hydroxylated hexagonal La2O3(0001), with 10.0 OH per nm², reaction O-H* + O-ZrCl3* → (O)2ZrCl2* + HCl (later ligand exchange; following O-H* + ZrCl4 → O-ZrCl3* + HCl; the grafted Zr is bonded to one O and two OH of the surface), 1.20 nm² cell by ωB97M-V//r2SCAN+rVV10 (remark: r2SCAN+rVV10 missed its lab check on barriers; a lower path may exist; may be largely strain; other bonds change too) → ΔE‡ 1.96 eV, reverse activation energy from an intermediate 0.67 eV
clean tetragonal SrTiO₃(001) with SrO as the outermost layer, etch step CCl4(g) → CCl3 (on 1 Sr) + Cl (on 2 Sr), where the CCl3 is held only through its Cl, with no bond from its C to the surface (CCl4 breaking its C-Cl bond), 1.21 nm² cell by HSE06-D3(BJ)//r2SCAN+rVV10 (remark: not checked against measurements; a structure isn't fully relaxed; the path was followed in a higher electronic state) → barrier height measured from the adsorbed state 1.42 eV, transition-state energy relative to the separated reactants 0.60 eV, reverse barrier 0.22 eV, overall activation energy, taken as the largest climb from any state to a later one 1.42 eV
bare β-Si3N4(0001), reaction SiH3* → SiH2* + H* (further dissociation; following SiH3(NiPr2) → SiH3* + NiPr2*; the grafted Si is bonded to one N of the surface), 1.50 nm² cell by RPBE//r2SCAN+rVV10 (remark: not checked against measurements) → reaction barrier 0.46 eV, reverse barrier 0.20 eV
fully H-terminated diamond(111) (1 ML, one H per top-layer C), etch step (*C)3CH + HF(g) → (*C)2CHF + *CH (HF breaking the C-C back bond), 0.88 nm² cell by RPBE//r2SCAN+rVV10 (remark: r2SCAN+rVV10 missed its lab check on barriers) → barrier height ΔE‡ above the adsorbed pre-reaction complex 5.72 eV, transition-state energy relative to the separated reactants 5.75 eV, reverse barrier 0.19 eV
bare Al(111) surface, reaction SiHMe3 → SiMe3* + H* (dissociative adsorption), 1.10 nm² cell by r2SCAN+rVV10 (remark: this method missed its lab check on barriers) → ΔE‡ (from the adsorbed state) 0.80 eV, transition-state energy relative to the separated reactants 0.41 eV, reverse barrier 0.32 eV, overall reaction barrier, maximum energy rise from any state to a subsequent state 0.80 eV
α-cristobalite SiO₂(101) with a single-silanol density of 4.9 nm⁻², reaction O-Si(OEt)3* + H2 → O-SiH(OEt)2* + EtOH (co-reactant's ligand exchange; following O-H* + Si(OEt)4 → O-Si(OEt)3* + EtOH; the grafted Si is bonded to one O of the surface), 1.63 nm² cell by RPBE//r2SCAN+rVV10 (remark: r2SCAN+rVV10 missed its lab check on barriers) → intrinsic activation energy (adsorbed state to transition state) 2.22 eV, transition-state energy relative to the separated reactants 2.25 eV, reverse activation energy relative to the adsorbed products 1.48 eV, overall activation energy (maximum energy increase from any state to any later state, including desorption) 2.25 eV
clean Si₀.₅Ge₀.₅(001)-(2×1), coherently strained to the Si lattice constant (−2.0%), reaction BH3(g) → BH2* + H* (dissociative adsorption; BH2 goes to the Ge atom and H to the Si atom) at the two atoms of one dimer (bare Si and bare Ge), 2.36 nm² cell by HSE06-D3(BJ)//r2SCAN+rVV10 (remark: r2SCAN+rVV10 missed its lab check on barriers; one random arrangement of the alloy) → ΔE‡ (from the adsorbed state) 0.12 eV, transition-state energy relative to the separated reactants -1.62 eV
Si(100)-2×1 slab with the dangling bond of every dimer atom saturated by one H, reaction Si-H* + B(OEt)3 → Si-B(OEt)2* + EtOH (ligand exchange on a hydrogen-ended surface), 1.18 nm² cell by HSE06-D3(BJ)//r2SCAN+rVV10 (remark: not checked against measurements) → intrinsic activation energy (adsorbed state to transition state) 1.85 eV, transition-state energy relative to the separated reactants 1.23 eV, reverse activation energy relative to the adsorbed products 0.62 eV, overall activation energy (maximum energy increase from any state to any later state, including desorption) 1.85 eV
GaN(101̄0), clean except for one Si in the nearest like top site not bonded to the site, reaction CH3* + H* → CH4(g) (recombinative desorption) at two bonded surface atoms (Ga-CH3 and N-H), 1.32 nm² cell by ωB97M-V//r2SCAN+rVV10 (remark: r2SCAN+rVV10 missed its lab check on barriers) → ΔE‡ 2.60 eV, reverse activation energy from the adsorbed products 1.14 eV
clean InN(112̄0) surface, reaction Ga(C2H5)3(g) → Ga(C2H5)2* + C2H5* (dissociative adsorption; Ga(C2H5)2 goes to the N atom and C2H5 to the In atom) at two bonded surface atoms (bare In and bare N), 1.40 nm² cell by r2SCAN+rVV10 (remark: this method missed its lab check on barriers) → ΔE‡ (from the adsorbed state) 0.31 eV, transition-state energy relative to the separated reactants -2.10 eV, reverse barrier 0.40 eV
otherwise bare AlSb(110), reaction AsH2C(CH3)3(g) + CH3* → AsHC(CH3)3* + CH4(g) (exchange with a surface group; the molecule's H atom bonds to the surface group's C atom, and the rest of the molecule stays on the surface) at a surface Al atom, a neighbouring Sb bears H, 1.61 nm² cell by ωB97M-V//r2SCAN+rVV10 (remark: not checked against measurements) → ΔE‡ (from the adsorbed state) 1.50 eV, transition-state energy relative to the separated reactants 0.18 eV, reverse activation energy from the adsorbed products 1.28 eV
(0001)-oriented α-Al₂O₃ with a hydroxylated surface, 15.3 bridge-bonded OH per nm², reaction O-AlEt2* + H2O2 → O-AlEt(OEt)* + H2O (oxidant's insertion; following O-H* + AlEt3 → O-AlEt2* + C2H6; the grafted Al is bonded to one O and one OH of the surface), 1.37 nm² cell by HSE06-D3(BJ)//r2SCAN+rVV10 (remark: not checked against measurements) → ΔE‡ (from the adsorbed state) 0.70 eV, transition-state energy relative to the separated reactants -0.09 eV, reverse activation energy from the adsorbed products 4.82 eV, overall activation energy, largest rise from any state to a later one, with desorption included 0.70 eV
clean AlN(0001̄)-(2×2) with Al adatoms, reaction AsH3(g) → AsH2* + H* (dissociative adsorption; AsH2 goes to the Al adatom and H to the N rest atom) at an adatom and the nearest rest atom (bare Al and bare N), 1.00 nm² cell by r2SCAN+rVV10 (remark: this method missed its lab check on barriers; no saddle was found; the barrier from the intact adsorbed state is unknown) → E_act, measured from the start of the reaction coordinate 0.00 eV
clean GaAs(110), reaction NH2N(CH3)2(g) → NH2* + N(CH3)2* (dissociative adsorption; NH2 goes to the As atom and N(CH3)2 to the Ga atom) at two bonded surface atoms (bare Ga and bare As), 1.35 nm² cell by r2SCAN+rVV10 (remark: this method missed its lab check on barriers; a spin crossing wasn't calculated) → ΔE‡ (from the adsorbed state) 1.47 eV, transition-state energy relative to the separated reactants -0.01 eV, reverse barrier 1.27 eV
hydroxylated β-Ga2O3(010), with 5.8 terminal OH and 5.8 bridging OH per nm², reaction O-Sn(iPr)(NMe2)2* + H2O → O-Sn(iPr)(NMe2)(OH)* + HNMe2 (co-reactant's ligand exchange; following O-H* + Sn(iPr)(NMe2)3 → O-Sn(iPr)(NMe2)2* + HNMe2; the grafted Sn is bonded to one O and two OH of the surface), 1.37 nm² cell by HSE06-D3(BJ)//r2SCAN+rVV10 (remark: r2SCAN+rVV10 missed its lab check on barriers; a barrierless path may exist; a higher saddle may lie on the way; the barrier may be largely the molecule's release from another site; the reference surface relaxed to a lower form) → ΔE‡ (from the adsorbed state) 0.91 eV, transition-state energy relative to the separated reactants -0.03 eV, reverse activation energy from the adsorbed products 0.39 eV
ZnF2(110) with one added ZnF2 unit, ligand transfer F* + SiHCl(CH3)2 → Cl* + SiHF(CH3)2, which hands Cl to the added Zn atom (originally bonded to 5 F), 1.65 nm² cell by RPBE//r2SCAN+rVV10 (remark: r2SCAN+rVV10 missed its lab check on barriers) → barrier height measured from the adsorbed state 0.89 eV, transition-state energy relative to the separated reactants 0.42 eV, reverse activation energy from the adsorbed products 1.16 eV
LiF (100) surface, ligand transfer F* + AlCl(CH3)2 → Cl* + AlF(CH3)2, which hands Cl to a top Li atom (originally bonded to 5 F), 1.18 nm² cell by HSE06-D3(BJ)//r2SCAN+rVV10 (remark: r2SCAN+rVV10 missed its lab check on barriers; no saddle was found) → barrier height measured from the adsorbed state 1.60 eV
β-ZrF₄(100) with one added ZrF₄ unit, ligand transfer F* + AlCl(CH3)2 → Cl* + AlF(CH3)2, which hands Cl to the added Zr atom (originally bonded to 6 F; already with 2 Cl in place of as many F), 1.54 nm² cell by HSE06-D3(BJ)//r2SCAN+rVV10 (remark: r2SCAN+rVV10 missed its lab check on barriers; a higher saddle may lie on the way; a lower path may exist; the barrier may be largely the molecule's release from another site) → barrier height measured from the adsorbed state 1.15 eV, transition-state energy relative to the separated reactants -0.52 eV, reverse activation energy from the adsorbed products 0.46 eV, overall energy barrier, desorption included (largest energy rise from any state to any later state) 1.79 eV
Ge(111), with one H on each top Ge atom, etch step (*Ge)3GeCl + Cl2(g) → (*Ge)2GeCl2 + *GeCl (Cl2 breaking the Ge-Ge back bond), 1.25 nm² cell by rev-vdW-DF2//r2SCAN+rVV10 (remark: r2SCAN+rVV10 missed its lab check on barriers; a lower path may exist) → barrier height ΔE‡ above the adsorbed pre-reaction complex 0.61 eV, transition-state energy relative to the separated reactants 0.33 eV, effective barrier (largest energy rise from an earlier to a later state along the pathway) 0.61 eV
bare TiN(100) surface, etch step XeF2(g) → 2 F (each on 1 Ti) + Xe (near the surface, with no covalent bond to it) (XeF2 breaking its Xe-F bond), 1.16 nm² cell by r2SCAN+rVV10 (remark: not checked against measurements; no saddle was found) → transition-state energy relative to the initial state of the path 0.00 eV
amorphous Si2N2O with 1.7 NH2, 3.4 OH and 3.4 NH per nm², etch step (*NH)2(*O)Si(OH) + HF(g) + HF(g) → (*NH)2(*O)SiF + HF(g) + H2O(g) (HF replacing OH, with a second HF as the proton's relay), at the Si that starts bonded to O at 1.62, O at 1.66, N at 1.70 and N at 1.73 Å, whose 1.62 Å bond breaks, 1.18 nm² cell by RPBE//r2SCAN+rVV10 (remark: r2SCAN+rVV10 missed its lab check on barriers; a higher saddle may lie on the way; its edge-sharing tetrahedra may be unusually reactive; one patch of a glass that a learned potential made; one site of one small amorphous model; the saddle covers only a later part of the step; the surface is metastable, as it has a lower form) → barrier height ΔE‡ above the adsorbed pre-reaction complex 1.48 eV, transition-state energy relative to the separated reactants 0.51 eV
MgF2(110), ligand transfer F* + GaCl3 → Cl* + GaFCl2, which hands Cl to a top Mg atom (originally bonded to 5 F), 1.58 nm² cell by ωB97M-V//r2SCAN+rVV10 (remark: r2SCAN+rVV10 missed its lab check on barriers; no saddle was found; the ligand ends on another atom) → barrier height measured from the adsorbed state 2.46 eV
bare InP(111)A-(2×2), reaction SiH4(g) → SiH3* + H* (dissociative adsorption; SiH3 goes to the P atom and H to the In atom) at two bonded surface atoms (bare In and bare P), 1.80 nm² cell by rev-vdW-DF2//r2SCAN+rVV10 (remark: r2SCAN+rVV10 missed its lab check on barriers) → ΔE‡ (from the adsorbed state) 1.05 eV, transition-state energy relative to the separated reactants 0.85 eV, reverse barrier 0.78 eV, overall reaction barrier, maximum energy rise from any state to a subsequent state 1.05 eV
non-crystalline InGaZnO₄, reaction Zn-O + NH3 → Zn-NH2 + H-O of one molecule with one Zn-O bond, at one 1.97 Å bond picked for a low transition state, with the attacked Zn bonded to 5 O, and the leaving O to 2 Zn, 1 Ga and 1 In at angles of 91°, 104° and 148° to the bond by PBE0-D3(BJ) on r2SCAN+rVV10 geometries (remark: barely checked against measurements; a learned potential made the glass; other bonds change too; probably about 0.2 eV too low, to judge by coupled cluster on molecules; the search is unsure in glasses with a metal; includes the molecule's move from another atom, where it may react more easily; the attacked bond doesn't fully break; a higher saddle may lie on the way) → activation energy relative to the molecule's lowest-energy state next to the bond 0.62 eV